a-SiO2 (4.1 OH/nm²), reaction O-[C3H9Si]* + Ta(NMe2)5 → O-Ta(NMe2)4* + [C3H9Si]NMe2 (Ta(NMe2)5 = pentakis(dimethylamido)tantalum) at a full inhibitor layer of (dimethylamino)trimethylsilane (bound by SiMe3(NMe2) + H* → SiC3H9* + C2H7N; 2.8 per nm²), less one molecule per cell,, 1.45 nm² surface unit cell; HSE06-D3(BJ)//r2SCAN+rVV10 (remark: not checked against measurements; a higher saddle may lie on the way; one patch of a glass that a learned potential made; the slab has a lower form); ΔETS (vs. separated reactants): 2.33 eV; surface reaction barrier starting from the adsorbed state: 3.12 eV
bare a-InGaZnO4, O atom (bonded to C; one of 5 alike) of intact adsorbed dicobalt hexacarbonyl tert-butylacetylene, surface concentration Γ = 0.86 nm⁻²; r2SCAN ΔSCF on r2SCAN+rVV10 geometries (remark: its lab check passed, but had no case like this; one small patch, and a learned potential made the glass; less sure, as electrons probably drifted into a level that the hole pulls down); O 1s core-level binding energy (CLBE, from the surface's pre-adsorption vacuum level, aligned to one measured peak): 539.42 eV; EB(O 1s) − EB(substrate O 1s): 3.38 eV; final-state component of the O 1s CLS (referenced to the substrate line): 0.87 eV
bare Mo(110) surface, reaction SiMe2(C2H4CF3)(NMe2) → SiMe2(C2H4CF3)* + NMe2* (SiMe2(C2H4CF3)(NMe2) = (dimethylamino)dimethyl(3,3,3-trifluoropropyl)silane), 1.12 nm² surface unit cell; r2SCAN+rVV10 (remark: not checked against measurements); ΔE_rxn (separated reactants → adsorbed products): -2.57 eV
the aqueous cleavage of the Si-N bond of Si(NH2)2(OH)-NH2 (a cluster model of silicon nitride) by water, 3 further explicit waters, in pure water, an alternative to the lowest path found, associative path; PBE0-D3(BJ)/SMD//B3LYP-D4 (remark: this method missed its lab check; ωB97M-V's Si-N barriers are far below those from measured etch rates); Gibbs free energy barrier at 25 °C (largest rise from the reactants or any preceding minimum): 53.5 kJ/mol
cubic trimolybdenum silicide (Mo3Si) [Pm-3n], vacancy-mediated Si self-diffusion jump, migration path of 4.23 Å, initial-to-final site vector (0.5, 0.5, 0.5) in crystal coordinates; LAK + a wind-force scattering model (remark: the same calculation in r2SCAN missed its lab check; the scattering model may not suit this case; its sign is often wrong in transition metals); wind effective charge–resistivity product K for current along the hop direction (negative if the atom is pushed with the electrons): 112 uOhm cm
amorphous indium gallium oxide with an atomic In:Ga ratio of 1:2, O atom (bonded to 1 In and 3 Ga; to 3 Ga without the defect; 2.43 Å from the defect) at an O vacancy holding one H (charge -1; as H on metal; the missing O was bonded to 4 Ga; nearest metals Ga at 1.7 Å, Ga at 2.0 Å, Ga at 2.2 Å, Ga at 2.2 Å and Ga at 3.3 Å); LAK on r2SCAN geometries (remark: such values missed their lab check; a learned potential made the glass; it may ionize in a larger cell; metals trap two of the electrons, and in HSE06 such forms are almost never as stable as charge +1); NQCC C_Q for ¹⁷O: 4.16 MHz
splitting of surface-bound SiF into adsorbed fluorine and silicon atoms on Ir(211); optB88-vdW//rev-vdW-DF2 (remark: not checked against measurements); ΔEr (each adsorbed species calculated separately): 1.22 eV
gaseous CrOCl4⁻, doublet, anion of: tetrachlorooxochromium; ωB97X-D3(BJ); ZPE correction: 0.251 eV; lowest harmonic vibrational frequency: 46 cm-1; maximum harmonic vibrational wavenumber: 1186 cm-1
F diffusion into the Si-terminated C54-TiSi2(111) surface, axes a < b < c, the most weakly bound atom of an adsorbed layer of 10.3 F atoms/nm² (7 per cell), with the others left on the surface, from its most stable site on the surface to that up to 2.15 Å deep; rev-vdW-DF2 (remark: not checked against measurements; the clean surface is partly reconstructed; the layer reconstructs the surface, and other reconstructions may be lower; a whole plane shifted sideways, so it may depend on the slab's size; the saddle leads to a state with a displaced host atom); overall energy barrier without zero-point correction: 4.18 eV; zero-point energy (ZPE) contribution to the activation barrier: -0.02 eV; attempt frequency at 300 °C: 7.2e+12 s⁻¹
gaseous GaF3(OMe2), name: (dimethyl ether)trifluorogallium; ωB97X-D3(BJ); Hirshfeld charge q(Ga): 0.63 e; Hirshfeld charge q(F) per atom: -0.33 e; Hirshfeld charge on the dimethyl ether ligand: 0.33 e
thermal ALD of Ru on Ru(0001) from Ru(C6H6)(tmm), then chd, doses: 10 Pa for 2 s then 100 Pa for 10 s, with 5 s purges, chd: 1,3-cyclohexadiene, tmm: trimethylenemethane; a mean-field microkinetic model on optB88-vdW//rev-vdW-DF2 (worse than guessing on published processes) (remark: this model missed its lab check; the model has no sink for the precursor's carbon, so any that stays limits growth; no growth of Ru, with solid C favoured; that may be false, as this functional puts deposition too far uphill); net Ru atom uptake per ALD cycle at 200 °C: 0.00 atoms/nm²; net Ru atom uptake per ALD cycle at 300 °C: 0.0056 atoms/nm²; net Ru atom uptake per ALD cycle at 400 °C: 0.00 atoms/nm²
amorphous Al2O3 with 7.2 F atoms/nm², O atom (bonded to H and C, and to Al of the surface) of intact adsorbed MeOH, surface concentration Γ = 0.90 nm⁻²; r2SCAN ΔSCF on r2SCAN+rVV10 geometries (remark: not checked against measurements; one small patch, and a learned potential made the glass; the surface is metastable, as it has a lower form); ΔBE(O 1s) vs. O bonded to H and C in MeOH(g): 2.34 eV; initial-state part of the O 1s shift (relative to O bonded to H and C in gaseous MeOH): 3.54 eV; final-state (screening) part of the O 1s shift (relative to O bonded to H and C in gaseous MeOH): -1.20 eV
clean Si(001)-2x1 with its in-plane lattice constant changed by +1.5%, reaction PH3(g) → PH2* + H* (dissociative adsorption) at the two atoms of one dimer (bare Si and bare Si), surface cell area 2.44 nm²; r2SCAN+rVV10; change in activation energy on including ZPE, with the adsorbed state as the initial state: -0.10 eV; zero-point energy correction to the transition-state energy relative to the separated reactants: 0.00 eV; ΔE_ZPE of adsorption, prior to reaction: 0.10 eV; zero-point vibrational energy (ZPVE) correction to the reaction energy of the product relative to the separated reactants: 0.06 eV
amorphous multicomponent oxide with In, Ga and Zn cations in a mole ratio of 2:1:2, O atom (bonded to 2 In and 2 Zn; 2.90 Å from the defect) at an O vacancy holding one H (charge +1; as H on metal; the missing O was bonded to 3 In; nearest metals In at 2.1 Å, In at 2.1 Å, In at 2.6 Å, In at 3.3 Å and Zn at 3.5 Å); LAK on r2SCAN geometries (remark: such values missed their lab check; a learned potential made the glass); NQCC C_Q for ¹⁷O: -1.83 MHz
baddeleyite-type hafnium oxide, Se(O), lowest-energy configuration for each charge state; DD-r2SCAN (remark: not checked against measurements); minimum principal component of the elastic dipole tensor for q = 0 (positive = expansive): -1.6 eV; P2 (q = 0), elastic dipole tensor eigenvalue with P1 ≤ P2 ≤ P3 (positive for expansion): 11.4 eV; largest eigenvalue of the defect force-dipole tensor at charge 0 (positive when the defect expands the lattice): 29.6 eV
gaseous PF3, name: phosphorus trifluoride; binary-encounter-Bethe (BEB) theory on Hartree-Fock orbitals with an ωB97M-V threshold (remark: not checked against measurements); σ_max (total electron-impact ionization): 5.19 Å²; electron energy at the ionization cross section maximum: 113 eV
Ti(NH3)F*-to-Ti(NH2)(HF)* step over the N/Ti-terminated TiN(100) facet; RPBE//rev-vdW-DF2 (remark: only an estimate, as no saddle converged; a reactant or product has no intact minimum); activation barrier relative to the adsorbed reactant: 1.67 eV
clean anatase TiO2(101), surface Ti atom (bonded to 7 O; 1.4 Å below the adsorbate-free surface's top heavy atom) beside reacted F2 (split into 2 × F (on Ti)), surface concentration Γ = 0.86 nm⁻²; HSE06 ΔSCF on r2SCAN+rVV10 geometries (remark: its lab check passed, but had no case like this; other products may be lower; less sure for a transition metal in a compound); EB(Ti 2p3/2) − EB(substrate Ti 2p3/2): 0.09 eV
CH3F(ads) → CH3(ads) + F(ads) on NiSi(111) with mixed Ni/Si termination; RPBE//rev-vdW-DF2 (remark: not checked against measurements); ΔEr (each adsorbed species calculated separately): -2.96 eV
polar orthorhombic (Pca21) HfO2 with Sn on 3.12% of the cation sites and uncompensated vacancies on 3.12% of the O sites, stress-free, one quasi-random Hf31SnO62 cell, single domain, axis 1 the long one and 3 along the polarization as counted from fluorite; r²SCAN (remark: not checked against measurements); piezoelectric charge coefficient (d33): -1.2 pm/V; piezoelectric charge coefficient (d31): -4.1 pm/V; piezoelectric charge coefficient (d32): -2.4 pm/V; piezoelectric charge coefficient (d15): -3.6 pm/V; piezoelectric charge coefficient (d24): 6.2 pm/V; effective thin-film piezoelectric constant d33,f, clamped in plane, along c: -3.04 pm/V
porous organosilica glass (SiCOH) with Me/Si = 2/3 (simulation cell: Si27C18O45H54), reaction Si-CH3 + HF → Si-F + CH4 of one molecule with one Si-CH3 bond, attack on Si bonded to 3 O and 1 C, cleaving one typical 1.83 Å bond to C that carries 3 H and 1 Si, at 110°, 110° and 112° to that bond; r2SCAN+rVV10 (remark: not checked against measurements; the glass is a bond-switching model); energy of the unreacted molecule adjacent to the bond vs. the isolated molecule and guest-free glass: -0.44 eV
zincblende SiGe [F-43m], V(Si)-P(Si) associate, an ordered alloy, charge 0, spin 1/2, about C1 symmetry, nucleus: Si with 4 Ge at 2.40 to 2.41 Å, 2.4 Å from the atom with the most spin; PBEsol on HSE06 geometries (remark: the ground state is unsure); Voronoi spin population of the atom: 0.042 electrons
D022 Al3Nb [I4/mmm], D022 structure; r²SCAN (remark: not checked against measurements); electron-phonon coupling constant λ: 0.0809; transport electron-phonon coupling constant λtr along a: 0.0772; transport electron-phonon coupling constant λtr along c: 0.0923; logarithmic mean phonon energy, ω_log: 31.9 meV
amorphous multicomponent oxide with In, Ga and Zn cations in a mole ratio of 1:1:4, Zn atom (bonded to 4 O; 3.24 Å from the defect) at an O vacancy holding one H (charge +1; as H on metal; the missing O was bonded to 1 Ga and 2 Zn; nearest metals Ga at 1.7 Å, Zn at 1.9 Å, Zn at 2.9 Å, Ga at 3.4 Å and Zn at 3.4 Å); r²SCAN (remark: not checked against measurements; a learned potential made the glass; without the cell's charged background, about 0.2 eV higher per unit of positive charge; with the core hole its sign may differ); Zn 1s BE shift (initial state only) vs. mean Zn BE of the defect-free film: 0.20 eV; initial-state zinc 1s core-electron binding energy minus that of the same atom without the defect: -0.01 eV
gas-phase DEA channel IrCl3(OH) + e⁻ → IrCl3⁻ + OH; PBE0-D3(BJ)//ωB97X-D3(BJ) (remark: not checked against measurements; a ground state's spin is unsure); thermochemical reaction threshold ΔE(0 K): -0.74 eV
Ga-substituted AlN in the layered hexagonal phase, kept flat, with Ga at 66.7% cation-site occupancy, unstressed, disorder represented by a single Ga32Al16N48 quasirandom cell; r²SCAN (remark: the same calculation in HSE06 missed its lab check); calculated band gap (counting any defect levels): 2.5 eV
gas-phase reaction PtF5 → PtF4 + F; a collision-limit estimate on ωB97M(2)//PBE0-D3(BJ) (remark: not checked against measurements; spin-orbit coupling is treated only roughly); common logarithm of an upper bound on the high-pressure-limit rate constant in s⁻¹ at 200 °C: 2.0; common logarithm of an upper bound on the high-pressure-limit rate constant in s⁻¹ at 300 °C: 4.5; common logarithm of an upper bound on the high-pressure-limit rate constant in s⁻¹ at 400 °C: 6.3
Al3Li [Pm-3m], stoichiometric crystal; RPBE + transition-state theory with r2SCAN vibrations (remark: the same calculation in r2SCAN missed its lab check on diffusion in compounds; a lower path may exist); Arrhenius activation energy of the Al net-transport diffusion coefficient (not the tracer one) at 300 °C: 1.52 eV; log10 of the mass-transport (non-tracer) diffusion coefficient of Al in cm²/s at 100 °C: -21.7; log10 of the mass-transport (non-tracer) diffusion coefficient of Al in cm²/s at 300 °C: -14.6; log10 of the mass-transport (non-tracer) diffusion coefficient of Al in cm²/s at 400 °C: -12.6
TaN [P-6m2], (11-20) surface, WC-type structure, 16.1 Å slab, with a stepped cut in a cell of 2.88 × 10.17 Å, on one of the slab's two faces, for the N atom 0.14 Å below the outermost atom; r²SCAN (remark: r2SCAN probably overstates the clean faces' magnetism); net Bader charge: -1.62 e; nearest-neighbor N–Ta distance (smaller of 2 distinct values): 2.069 Å; nearest-neighbor N–Ta distance (larger of 2 distinct values): 2.07 Å
FSG dielectric (SiOF) with [F] = 7 at.% (Si36F8O68), reaction Si-F + H2 → Si-H + HF of one molecule with one Si-F bond, at one 1.58 Å bond picked as typical, with the attacked Si bonded to F at 1.58, O at 1.60, O at 1.61 and O at 1.61 Å, and the leaving F to 1 Si, at the transition state; r2SCAN+rVV10 (remark: the glass is a bond-switching model); imaginary-mode wavenumber with the rest of the host held rigid: 739 cm-1; Si–F distance for the scissile bond (attacked to departing atom): 2.04 Å; Si–H distance (attacked atom to the molecule's attacking atom): 1.60 Å; distance between the molecule's attacking and transferred hydrogen atoms: 1.01 Å; r(leaving F···transferred H): 1.15 Å
BCl3 + N2H4 → BCl2NHNH2 + HCl (gas-phase protonolysis); ωB97X-D3(BJ); new B–N bond length in the first product: 1.39 Å; Mayer bond order (MBO) of the newly formed B–N bond in the first product: 1.53; charge on B in the first product from Hirshfeld population analysis: 0.16 e; interatomic distance R(H-Cl) of the newly created bond in the second product: 1.28 Å; Mayer bond order of the new H-Cl bond in the second product: 0.99
cubic nickel monoaluminide (NiAl) [Pm-3m], Mo(Al); r²SCAN; QTAIM atomic charge q(Mo): 0.45 e; Mo site moment, m(Mo): 0.0 μ_B; Ω_rel: 4.8 Å^3; shortest molybdenum-nickel distance: 2.49 Å; shortest molybdenum-aluminum distance: 2.88 Å